DFT results

With vdW-DF-C09, we obtain for Rb2PdF3Br (space group Amm2, #38) (remark: doubtful) an electron effective mass of 1.49 m_0.
Calculations on Rh2Zn4GeSi (space group P-6m2, #187) with optB88-vdW yield a computed bandgap energy of 0.00 eV.